{"formula": "orthorhombic AlFO", "sg": "Cmmm, orthorhombic", "xc": "r²SCAN", "magnetic moment [μB per atom]": 0.00}
{"formula": "monoclinic Al₈GeSc₃", "sg": "C2/m, monoclinic", "xc": "r²SCAN", "magnetic moment [μB per atom]": 0.00}
{"formula": "orthorhombic Be₂HP", "sg": "Cmcm, orthorhombic", "xc": "r2SCAN+rVV10", "magnetic moment [μB per atom]": 0.00}
{"formula": "rhombohedral F₁₂S₂Si", "sg": "R-3m, rhombohedral", "xc": "HSE06+D3", "magnetic moment [μB per atom]": 0.00}
{"formula": "CdSb2", "sg": "Pna21", "xc": "r²SCAN", "magnetic moment [μB per atom]": 0.00}
{"formula": "cubic CTa₃V₃", "sg": "Fd-3m, cubic", "xc": "r²SCAN", "magnetic moment [μB per atom]": 0.00}
{"formula": "rhombohedral AgCl₂H", "sg": "R3m, rhombohedral", "xc": "r2SCAN+rVV10", "magnetic moment [μB per atom]": 0.00}
{"formula": "rhombohedral GaIrSi₆", "sg": "R-3, rhombohedral", "xc": "r²SCAN", "magnetic moment [μB per atom]": 0.00}
{"formula": "Ga2SiS", "sg": "I-42d", "xc": "r²SCAN", "magnetic moment [μB per atom]": 0.00}
{"formula": "monoclinic AlF₅HK₂O", "sg": "P2, monoclinic", "xc": "r2SCAN+rVV10", "magnetic moment [μB per atom]": 0.00}
{"formula": "orthorhombic C₄Mg₅W", "sg": "Pmmn, orthorhombic", "xc": "r2SCANh", "magnetic moment [μB per atom]": 0.00}
{"formula": "tetragonal CrO₆Y₂", "sg": "P4₂/nnm, tetragonal", "xc": "r²SCAN", "magnetic moment [μB per atom]": 0.00}
{"formula": "rhombohedral As₁₀O₁₂S₁₂", "sg": "R-3m, rhombohedral", "xc": "HSE06+D3", "magnetic moment [μB per atom]": 0.00}
{"formula": "InAl4Bi2Sb3", "sg": "R3m", "xc": "HSE06+D3", "magnetic moment [μB per atom]": 0.00}
{"formula": "orthorhombic B₄BeHo", "sg": "Cmmm, orthorhombic", "xc": "r²SCAN", "remark": "4f moments left out", "magnetic moment [μB per atom]": 0.00}
{"formula": "tetragonal CLu₅N₄", "sg": "I4/m, tetragonal", "xc": "r²SCAN", "magnetic moment [μB per atom]": 0.00}
{"formula": "Ti3O5", "sg": "Cmcm", "xc": "r2SCAN+U", "magnetic moment [μB per atom]": 0.00}
{"formula": "triclinic FMo₃O₁₁V", "sg": "P1, triclinic", "xc": "r2SCAN+U", "magnetic moment [μB per atom]": 0.00}
{"formula": "tetragonal GaGe₂LiN₄", "sg": "I-42m, tetragonal", "xc": "HSE", "magnetic moment [μB per atom]": 0.00}
{"formula": "rhombohedral CoFeNb₂SbSn", "sg": "R3m, rhombohedral", "xc": "r2SCAN+rVV10", "magnetic moment [μB per atom]": 0.00}
{"formula": "cubic Bi₂₈K₄Sn₁₁Sr₂₈", "sg": "P23, cubic", "xc": "r2SCAN+rVV10", "magnetic moment [μB per atom]": 0.00}
{"formula": "cubic KO₃W", "sg": "Pm-3m, cubic", "xc": "r2SCAN+rVV10", "magnetic moment [μB per atom]": 0.00}
{"formula": "BO", "sg": "Pnnm", "xc": "r²SCAN", "magnetic moment [μB per atom]": 0.00}
{"formula": "trigonal NbTe₆Ti₂", "sg": "P-31m, trigonal", "xc": "rev-vdW-DF2", "magnetic moment [μB per atom]": 0.00}
{"formula": "monoclinic As₆Ga₄GeSe₃Si₂", "sg": "C2, monoclinic", "xc": "r²SCAN", "magnetic moment [μB per atom]": 0.00}
{"formula": "hexagonal C₂NTa₃", "sg": "P6₃/mmc, hexagonal", "xc": "r²SCAN", "magnetic moment [μB per atom]": 0.00}
{"formula": "tetragonal AlCd₂KTe₄", "sg": "I-42m, tetragonal", "xc": "r2SCAN+rVV10", "magnetic moment [μB per atom]": 0.00}
{"formula": "monoclinic O₈RuTi₃", "sg": "P2/m, monoclinic", "xc": "r2SCAN+U", "magnetic moment [μB per atom]": 0.00}
{"formula": "rhombohedral As₂Ga₂OSr", "sg": "R3m, rhombohedral", "xc": "r2SCANh", "magnetic moment [μB per atom]": 0.00}
{"formula": "orthorhombic F₃In", "sg": "Pnma, orthorhombic", "xc": "r²SCAN", "magnetic moment [μB per atom]": 0.00}
{"formula": "tetragonal Be₂P₄SiSn", "sg": "I-4, tetragonal", "xc": "HSE", "magnetic moment [μB per atom]": 0.00}
{"formula": "hexagonal AsNb₂Se", "sg": "P-6m2, hexagonal", "xc": "r2SCAN+rVV10", "magnetic moment [μB per atom]": 0.00}